Simulation summary

formula & symmetry & case & experiment & theory & remark & result \\
\hline
Fe2Rh & Cmcm & (021) surface & - & DFT (r2SCAN) & - & specific surface energy 2.50 J m⁻² \\
TaMnPd6 & P4/mmm, No. 123 & - & - & DFT (r2SCAN) & the magnetic order is undecided & largest site-resolved magnetic moment 4.28 μB; magnetization 0.45 T; absolute DOS spin polarization at E_F 17 %; energy change from FM to the most stable non-FM ordering 2 meV per magnetic atom \\
Ti3Ta3N & Fd-3m, No. 227 & - & - & DFT (r2SCAN) & - & G 52 GPa; Young's modulus of elasticity 141 GPa \\
CsLa3O5 & Pnma, No. 62 & - & - & hybrid DFT (HSE06) & - & V/N 21.4 A^3/atom \\
Ti3CBi & Cmcm, No. 63 & (010) face & - & DFT (r2SCAN) & - & vacuum work function 4.24 eV \\
KBaAsO4 & Pnma, No. 62 & - & - & r2SCAN+rVV10 & - & magnetic moment per atom 0.00 μ_B/atom \\
CuCoS4 & P21/c, No. 14 & - & - & DFT (r2SCAN) & - & theoretical electronic band gap 0.00 eV \\
fluorite-type SrBr2 & - & - & SrBr2 (P4/n): formation enthalpy -717.6 kJ/mol (298 K) & DFT (r2SCAN) & - & ΔE_f -2.41 eV atom⁻¹ \\
K3Pt4In4 & I-43m & - & - & DFT (r2SCAN) & - & G 24 GPa; Young's modulus of elasticity 64 GPa \\
Pd2Se & Pnma, No. 62 & (111) face & - & RPBE & - & adsorption energy of atomic oxygen at the GGA-RPBE level 2.09 eV; adsorption energy of atomic carbon at the GGA-RPBE level 3.01 eV; difference in energy of adsorption (C minus O) at the GGA-RPBE level 0.924 eV \\
Ba2Mg(AsO4)2 & P21/c & - & - & DFT (r2SCAN) & - & V/N 15.8 A^3/atom \\
Zr3Zn3N & Fd-3m, No. 227 & - & - & DFT (r2SCAN) & - & lowest E_f (antisite pair) 3.26 eV \\
Lu2Ru2O7 & Fd-3m, No. 227 & - & - & r2SCAN+U & the magnetic order is undecided & magnetic moment per atom 0.00 μ_B/atom \\
rock-salt BaO & - & - & formation enthalpy -553.5 kJ/mol & DFT (PBEsol) & - & ΔE_f -2.60 eV atom⁻¹ \\
Bi14O20(SO4) & Cm, No. 8 & (22-1) face & - & DFT (r2SCAN) & - & specific surface energy 0.26 J m⁻² \\
Mg2InSbO6 & R3, No. 146 & (10-14) face & - & DFT (r2SCAN) & may be polar & specific surface energy 1.67 J m⁻² \\
PtSnTe & Pca21 & - & - & r2SCAN+rVV10 & - & crystallographic density D_x 10.59 g/cm³; decomposition energy (negative if stable) -100 meV/atom; atomisation energy per atom 4.61 eV atom⁻¹ \\
Sc6SeO12 & R-3 & - & - & DFT (r2SCAN) & - & V/N 10.9 A^3/atom \\
Co23Rh24CdAs24 & Pm, No. 6 & - & - & DFT (r2SCAN) & the magnetic order is undecided & magnetic moment per atom 0.23 μ_B/atom \\
AlSb3O6 & Cmc21, No. 36 & - & - & HSE06 with spin-orbit coupling where it matters, over all directions & - & effective mass of electrons 1.30 m0 \\
CdGaSbTe & R3m, No. 160 & Al interstitial defect (Al(i)) & - & a hydrogen-like model (on r2SCAN+rVV10's band mass) & a hydrogen-like estimate & donor transition level below the conduction band minimum 0.00 eV \\
Ni2CrSe4 & Cm, No. 8 & (103) face & - & DFT (r2SCAN) & - & specific surface energy 0.48 J m⁻² \\
ZrTa3C4 & I4/mmm, No. 139 & (100) face & - & DFT (r2SCAN) & on (100), with the saddle 0.21 eV below the gas & kinetic barrier to dissociative adsorption of H2O gas with the r2SCAN meta-GGA 0.00 eV \\
GaAl3P4 & P-43m & - & - & DFT (r2SCAN) & - & ε_elec from r2SCAN 7.83 \\